Calculated properties

Formula	Symmetry	Functional	Calculated energy band gap [eV]
tetragonal Fe4Pt5Ni4	I4/m	PBEsol+DMFT	0.0